SiO₂ glass, one H2O molecule, closest guest–host pair O···Si at 2.01 Å, in one cell's bottleneck centred 1.96 Å from the nearest atom of the glass without the guest; rev-vdW-DF2 on r2SCAN+rVV10 geometries (remark: the same calculation in r2SCAN+rVV10 missed its lab check on average over such films; a learned potential made the glass; what the saddle joins is unconfirmed; the barrier is only a lower bound for its path); permeation energy barrier ΔE_perm (top of the easiest pathway through the glass, with the free gas as zero): 0.14 eV; diffusion activation energy E_D (maximum along the most favourable pathway through the glass, measured from the most stable site): 0.50 eV
HfO₂ glass, one H2 molecule, single-cell bottleneck in a ring containing 4 hafnium and 4 oxygen atoms, center-to-nearest-atom distance 1.28 Å in the pristine glass, closest approach 1.48 Å between H and O; r2SCAN+rVV10 (remark: not checked against measurements; a learned potential made the glass; bonds of the glass change; for the intact gas, which may also react with the glass); permeation energy barrier ΔE_perm (top of the easiest pathway through the glass, with the free gas as zero): 2.51 eV; diffusion activation energy E_D (maximum along the most favourable pathway through the glass, measured from the most stable site): 2.15 eV; zero-point energy (ZPE) correction to the energy barrier for permeation: 0.22 eV
a-SiC:H with 42 at.% H (modeled as Si₄₀C₄₄H₆₀), one Kr atom, one cell's bottleneck, 9 Si/9 C ring, center 1.42 Å from nearest undisplaced glass atom, min. contact Kr–H 2.16 Å; rev-vdW-DF2 on r2SCAN+rVV10 geometries (remark: not checked against measurements; the glass is a bond-switching model); permeation energy barrier ΔE_perm (top of the easiest pathway through the glass, with the free gas as zero): 2.77 eV; diffusion activation energy E_D (maximum along the most favourable pathway through the glass, measured from the most stable site): 3.13 eV
AlN glass, one Ne atom, single-cell bottleneck in a ring containing 5 aluminum and 5 nitrogen atoms, center-to-nearest-atom distance 1.32 Å in the pristine glass, closest approach 2.22 Å between Ne and N; rev-vdW-DF2 on r2SCAN+rVV10 geometries (remark: not checked against measurements; a learned potential made the glass; bonds of the glass change); permeation energy barrier ΔE_perm (top of the easiest pathway through the glass, with the free gas as zero): 3.84 eV; diffusion activation energy E_D (maximum along the most favourable pathway through the glass, measured from the most stable site): 2.63 eV
OSG (SiCOH) with two methyl groups per three Si atoms (modeled as Si₂₇C₁₈O₄₅H₅₄), one H2O molecule, bottleneck of the migration path in one cell (ring of 7 Si, 7 O), centred 2.22 Å from the nearest unperturbed host atom, with a shortest contact of 1.95 Å between H and H; rev-vdW-DF2 on r2SCAN+rVV10 geometries (remark: not checked against measurements; the glass is a bond-switching model; a lower path may be missing); permeation energy barrier ΔE_perm (top of the easiest pathway through the glass, with the free gas as zero): 0.20 eV; diffusion activation energy E_D (maximum along the most favourable pathway through the glass, measured from the most stable site): 0.64 eV
hydrogenated a-C containing 36 atom % H (C₉₆H₅₄ supercell), one Kr atom, one simulation cell's bottleneck, ring of 21 C atoms, centered 1.72 Å from the closest atom of the pristine glass, closest contact Kr···H = 2.11 Å; r2SCAN+rVV10 (remark: not checked against measurements; the glass is a bond-switching model); permeation energy barrier ΔE_perm (top of the easiest pathway through the glass, with the free gas as zero): 2.85 eV; diffusion activation energy E_D (maximum along the most favourable pathway through the glass, measured from the most stable site): 2.31 eV; zero-point energy (ZPE) correction to the energy barrier for permeation: 0.02 eV
hydrogenated amorphous silicon, with 10% H (modelled as H12Si108), one Ar atom, at one cell's bottleneck, in a ring of 12 Si atoms, centred 1.52 Å from the nearest atom of the undisturbed glass, closest contact Ar to H 2.39 Å; r2SCAN+rVV10 (remark: not checked against measurements; a learned potential made the glass; bonds of the glass change); permeation energy barrier ΔE_perm (top of the easiest pathway through the glass, with the free gas as zero): 4.48 eV; diffusion activation energy E_D (maximum along the most favourable pathway through the glass, measured from the most stable site): 4.61 eV; zero-point energy (ZPE) correction to the energy barrier for permeation: 0.02 eV
amorphous SiBCN containing 8 atomic percent hydrogen (modeled as Si₂₈B₂₄N₅₄C₈H₁₀), one CH4 molecule, at the bottleneck of one cell, ring of 7 Si, 2 B and 9 N atoms, centered 1.58 Å from the nearest atom of the unperturbed glass, shortest contact H–H 1.57 Å; r2SCAN on r2SCAN+rVV10 geometries (remark: not checked against measurements; the glass is a bond-switching model; for the intact gas, which may also react with the glass); permeation energy barrier ΔE_perm (top of the easiest pathway through the glass, with the free gas as zero): 1.06 eV; diffusion activation energy E_D (maximum along the most favourable pathway through the glass, measured from the most stable site): 1.16 eV